Simulation summary

the gas-phase dissociative electron attachment e⁻ + PH(NH2) → PH + NH2⁻ by ωB97M-V//ωB97X-D3(BJ) (remark: not checked against measurements; a structure keeps a stray imaginary mode) => thermochemical threshold at 0 K 2.72 eV
aqueous [Ni(C2H4NO2)(H2O)4]⁺, octahedral, triplet, ligand bound by 1 amine N and 1 carboxyl O; ligand, in any protonation state: glycinate by B3LYP-D4/C-PCM with 12 explicit outer waters => average Ni–O(carboxyl) bond length 2.046 Å, avg. d(Ni–N_amine) 2.086 Å, mean bond length ⟨Ni–Ow⟩ 2.125 Å, count of donated hydrogen bonds to outer-sphere water 8, number of H-bonds accepted by the solute from the outer waters 6
molybdenum (111) surface with adsorbed CH₃, A = 1.2 nm² by r²SCAN+rVV10//rev-vdW-DF2 => E_ads per adsorbate at 0.8 nm⁻² (average, negative = bound) -2.43 eV, E_ads per adsorbate at 3.3 nm⁻² (average, negative = bound) -2.47 eV, E_ads per adsorbate at 5.8 nm⁻² (average, negative = bound) -2.44 eV, E_ads per adsorbate at 7.5 nm⁻² (average, negative = bound) -2.37 eV, E_ads per adsorbate at 9.2 nm⁻² (average, negative = bound) -2.18 eV, E_ads per adsorbate at 10.0 nm⁻² (average, negative = bound) -2.05 eV
AlCl₃ adsorbed on the hydroxylated (0001) surface of α-Al₂O₃, with 15.3 bridging OH groups per nm², molecularly adsorbed at 0.73 per nm² by rev-vdW-DF2//r²SCAN+rVV10 (remark: not checked against measurements) => adsorption energy referenced to half a gas-phase Al₂Cl₆ molecule -1.73 eV
Pt in Fm-3m, Cr on Pt's site by PBEsol (remark: this method missed its lab check) => elastic dipole P, with Pij = P δij (positive for expansion of the host) -4.8 eV
gas-phase reaction RuCp2 + Si(OH)3(Si(OH)3) → Ru(Si(OH)3)Cp + Si(OH)3(cyclo[CHCHCHCHCH]), second reactant: a molecular model of an oxygen vacancy, which is an Si-Si bond; surface modeled: silica by transition-state theory with Eckart tunneling on PW6B95-D3(BJ)//ωB97X-D3(BJ) (remark: not checked against measurements; in ωB97M-V at 300 °C it's limited by the products' separation, so only an upper bound; the new group bends back onto the metal, which a surface may not allow) => log10 of the bimolecular rate constant in cm³/(molecule·s) at 100 °C (high-pressure limit) -47.3, log10 of the bimolecular rate constant in cm³/(molecule·s) at 200 °C (high-pressure limit) -38.8, log10 of the bimolecular rate constant in cm³/(molecule·s) at 300 °C (high-pressure limit) -33.3, log10 of the bimolecular rate constant in cm³/(molecule·s) at 400 °C (high-pressure limit) -29.5
the gas-phase abstraction Al(C2H5)3 + CH3 → Al(C2H4)(C2H5)2 + CH4 by PW6B95-D3(BJ)//ωB97X-D3(BJ) (remark: the same calculation in ωB97M-V missed its lab check on activation energies) => activation enthalpy at 298 K relative to the separated reactants on the doublet surface 27.1 kJ mol⁻¹
α-Si₃N₄, Pd atom occupying a Si lattice site, Wyckoff 6c, CN = 4 (N), d_avg = 1.74 Å by DD-RSH-CAM => ZPL (e⁻ capture at q = -1) 3.65 eV, Franck–Condon shift for electron capture at charge -1 0.82 eV, ⟨ħω⟩ (e⁻ capture, initial q = -1) 95 meV, classical nonradiative multiphonon (NMP) barrier for electron capture in charge state -1 2.42 eV, Eem (radiative e⁻ capture, initial charge -1) 2.83 eV, emission linewidth at 300 K for electron capture by the -1 charge state 0.68 eV
monoclinic ZrO₂ in P2₁/c, No. 14, interstitial F, total spin moment of 1 μB in the 0 charge state and 0 μB in the -1 charge state, with a metastable structure in the -1 charge state by HISS (remark: the host also self-traps holes; such barriers missed their lab check, and real ones can be far lower) => Marcus barrier for valence-band hole capture by the -1 charge state 0.03 eV
twin boundary on (031) in the C54 phase of TiSi₂, lattice parameters labelled so that a < b < c by r2SCAN (remark: not checked against measurements) => ideal work of separation 3.29 J/m2
InGaZnO4 (R3m) with F on 2.78% of the O sites (1.4×10²¹ cm⁻³), crystal with Ga and Zn in separate layers, periodic array of neutral dopants, site beside 1 Ga and 3 Zn, at the undoped r2SCAN lattice, site symmetry m, no spin-orbit coupling by r2SCAN (remark: the same calculation in HSE06 missed its lab check; another form is close in energy, and other methods may prefer it) => calculated energy gap change due to doping, between the band edges of host character 0.026 eV
gas-phase dissociation SbH2(SiMe3)⁻ → SbH2 + SiMe3⁻ by ωB97M-V//ωB97X-D3(BJ) (remark: not checked against measurements; the ion is at best metastable) => dissociation energy at 0 K 1.22 eV
Sn₂ZnLu in P4/nmm, No. 129, relaxed using the r2SCAN functional by r²SCAN + SOC + Boltzmann transport with a constant mean free path (remark: not checked against measurements) => transverse orbital magnetoresistance Δρ/ρ at Bλ = 100 T nm (averaged over three axes) 2.7 %, transverse orbital magnetoresistance Δρ/ρ at Bλ = 1000 T nm (averaged over three axes) 66 %, three-axis-averaged longitudinal orbital magnetoresistance at Bλ = 100 T·nm 1.6 %, three-axis-averaged longitudinal orbital magnetoresistance at Bλ = 1000 T·nm 35 %
AlOs in Pm3̄m, No. 221, F at a vacancy trap on the Os sublattice, F coordinated by 2 Al, vacancy formation energy included, F from HF releasing H₂, removed Os referenced to elemental Os by r²SCAN+rVV10 on rescaled r²SCAN geometries (remark: not checked against measurements) => solution energy without ZPE correction 2.28 eV, energy of solution corrected for zero-point vibrations using r2SCAN frequencies 2.20 eV
a Si dangling bond (backed by three Si) with N in place of the Si near the interface of HfO2 on Si(001), 0.7 Å into the Si from interface 2, the lower (001) face of Si against HfO2 by HSE06 (remark: one site in one model; shallow levels aren't counted) => stable charge state throughout the Si band gap 0.00 e
AlTi₂N in P6₃/mmc, No. 194, interstitial Co by optB86b-vdW on r²SCAN geometries (remark: not checked against measurements) => Co defect formation energy (reference: elemental bulk Co) 1.20 eV